Within r²SCAN, Cu2IrGa (space group P4/mmm) is found to have a color coordinate L* of 78, a colour parameter a* of 3, a colour coordinate b* of 7 and a CIELAB chroma of 8.

ZrAuZn2 (space group F-43m) was studied in r²SCAN, where its color coordinate L* equals 74, its colour parameter a* equals 5, its colour coordinate b* equals 0.00 and its CIELAB chroma equals 5.

Within r²SCAN, RhPd2Cu5 (space group I4/mmm) is found to have a color coordinate L* of 83, a colour parameter a* of 0.00, a colour coordinate b* of 4 and a CIELAB chroma of 4.

Within r²SCAN, CaLaGa (space group Cmcm) is found to have a color coordinate L* of 77, a colour parameter a* of 1, a colour coordinate b* of -2 and a CIELAB chroma of 3.

Nb10Ga6C (space group P-31m) was studied in r²SCAN, where its color coordinate L* equals 79, its colour parameter a* equals 0.00, its colour coordinate b* equals 4 and its CIELAB chroma equals 4.

Ca3Ni4In7 (space group C2/m) was studied in r²SCAN, where its color coordinate L* equals 82, its colour parameter a* equals 0.00, its colour coordinate b* equals 5 and its CIELAB chroma equals 5.

HfPd2Zn3 (space group P4mm) was studied in r²SCAN, where its color coordinate L* equals 79, its colour parameter a* equals -1, its colour coordinate b* equals 11 and its CIELAB chroma equals 11.

Within r²SCAN, skutterudite rhodium triphosphide is found to have a color coordinate L* of 72, a colour parameter a* of 0.00, a colour coordinate b* of -4 and a CIELAB chroma of 4.

BaAu4Ge12 (space group Im-3) was studied in r²SCAN, where its color coordinate L* equals 83, its colour parameter a* equals 0.00, its colour coordinate b* equals 1 and its CIELAB chroma equals 1.

Within r²SCAN, CeNiSi (space group I41md) is found to have a color coordinate L* of 80, a colour parameter a* of -1, a colour coordinate b* of 9 and a CIELAB chroma of 9.

Within r²SCAN, Hf4As3P (space group P-3m1) is found to have a color coordinate L* of 76, a colour parameter a* of -1, a colour coordinate b* of 10 and a CIELAB chroma of 10.

Ca3PdZn8 (space group R-3m) was studied in r²SCAN, where its color coordinate L* equals 89, its colour parameter a* equals -3, its colour coordinate b* equals 7 and its CIELAB chroma equals 8.

FeIr4Zn2Ge (space group P4/mmm) was studied in r²SCAN, where its color coordinate L* equals 77, its colour parameter a* equals 0.00, its colour coordinate b* equals 0.00 and its CIELAB chroma equals 0.00.

Within r²SCAN, Ca2Pt2Zn15 (space group R-3m) is found to have a color coordinate L* of 86, a colour parameter a* of 2, a colour coordinate b* of 4 and a CIELAB chroma of 5.

Within r²SCAN, Rb2CdPuO6 (space group Fm-3m) is found to have a color coordinate L* of 52, a colour parameter a* of 0.00, a colour coordinate b* of -16 and a CIELAB chroma of 16.

ZrV2B4 (space group Immm) was studied in r²SCAN, where its color coordinate L* equals 77, its colour parameter a* equals 0.00, its colour coordinate b* equals 4 and its CIELAB chroma equals 4.

Mg2RuSi (space group P63/mmc) was studied in r²SCAN, where its color coordinate L* equals 75, its colour parameter a* equals 3, its colour coordinate b* equals 3 and its CIELAB chroma equals 4.

Within r2SCAN+rVV10, TlCuTe (space group P-6m2) is found to have a color coordinate L* of 71, a colour parameter a* of -1, a colour coordinate b* of -10 and a CIELAB chroma of 10.

Within r²SCAN, Ca2TaIr3 (space group P63/mmc) is found to have a color coordinate L* of 79, a colour parameter a* of 0.00, a colour coordinate b* of 8 and a CIELAB chroma of 8.

MgPdZn2 (space group Pmmn) was studied in r²SCAN, where its color coordinate L* equals 84, its colour parameter a* equals 8, its colour coordinate b* equals 12 and its CIELAB chroma equals 14.

MgIrPdSn (space group F-43m) was studied in r²SCAN, where its color coordinate L* equals 72, its colour parameter a* equals 2, its colour coordinate b* equals 12 and its CIELAB chroma equals 12.

Within r²SCAN, Ag8In (space group I4/mmm) is found to have a color coordinate L* of 95, a colour parameter a* of -3, a colour coordinate b* of 14 and a CIELAB chroma of 15.

Within r²SCAN, La2Cu3Si3 (space group Amm2) is found to have a color coordinate L* of 73, a colour parameter a* of -1, a colour coordinate b* of 0.00 and a CIELAB chroma of 1.

yttrium hexaboride (space group Pm-3m) was studied in r²SCAN, where its color coordinate L* equals 44, its colour parameter a* equals -3, its colour coordinate b* equals -23 and its CIELAB chroma equals 23.

Within r²SCAN, Sr3Ru2Sn7 (space group Cmmm) is found to have a color coordinate L* of 74, a colour parameter a* of 0.00, a colour coordinate b* of -1 and a CIELAB chroma of 1.

Y2PdCu3 (space group Pmm2) was studied in r²SCAN, where its color coordinate L* equals 78, its colour parameter a* equals 13, its colour coordinate b* equals 5 and its CIELAB chroma equals 14.

Within r²SCAN, LaAuAsF (space group P4/nmm) is found to have a color coordinate L* of 74, a colour parameter a* of 2, a colour coordinate b* of -6 and a CIELAB chroma of 6.

CaMg5 (space group F-43m) was studied in r²SCAN, where its color coordinate L* equals 95, its colour parameter a* equals -1, its colour coordinate b* equals 2 and its CIELAB chroma equals 2.

Within r2SCAN+rVV10, La2MgBi (space group P4/mmm) is found to have a color coordinate L* of 79, a colour parameter a* of -4, a colour coordinate b* of 6 and a CIELAB chroma of 7.

Within r²SCAN, PrSn2 (space group Cmmm) is found to have a color coordinate L* of 78, a colour parameter a* of 2, a colour coordinate b* of 3 and a CIELAB chroma of 3.

Within r²SCAN, P-Ti3AlC is found to have a color coordinate L* of 79, a colour parameter a* of -5, a colour coordinate b* of -2 and a CIELAB chroma of 5.

Sc5Sb4Te (space group Immm) was studied in r2SCAN+rVV10, where its color coordinate L* equals 71, its colour parameter a* equals -1, its colour coordinate b* equals 0.00 and its CIELAB chroma equals 1.